Simulation summary

## Mn2TiRuO6 (R3)
r²SCAN+U results
magnetic moment per atom: 0.80 μB per atom